| crystal | space group | system | functional | remark | result |
|---|---|---|---|---|---|
| B1 magnesium telluride | - | under uniaxial strain of +1% in the [001] direction | DFT-PBEsol | - | optical transition energy (median) 4.182 eV; energy relative to the unstrained structure 0.686 meV/atom; uniaxial tensile stress (negative in compression) 0.853 GPa |
| Hf6CrSn2 | No. 189 | under biaxial strain of +1.2% in the (10-10) plane | DFT-PBEsol | - | density of states N(E) averaged over approximately EF ± 0.2 eV 0.831 states/eV per atom; energy relative to the unstrained structure 1.462 meV/atom; average in-plane normal stress (+ tensile, − compressive) 1.394 GPa |
| SnCl2F | I4/mmm | at 4 GPa | DFT-r2SCAN | - | CBM effective mass 0.26 m0 |
| NbAu2 | P6/mmm | -3% biaxial strain in the (11-20) plane | PET-MAD-S 1.6 (machine-learned potential) | - | energy relative to the unstrained structure 30.37 meV/atom; average in-plane normal stress (+ tensile, − compressive) -10.36 GPa |
| SnAsO4F | No. 12 | - | DFT-r2SCAN | - | atomic volume 14 A^3/atom |
| CaHfPb2O6 | No. 216 | - | mBJ | - | CBM effective mass 0.40 m0 |
| Mg2Ni3As | No. 166 | - | PET-OMat-S (machine-learned potential) | without LO-TO splitting | highest optical phonon frequency at Γ 344 cm⁻¹ |
| ZrTaSnS6 | No. 8 | - | r²SCAN+D3(BJ) | - | atomic volume 22 A^3/atom |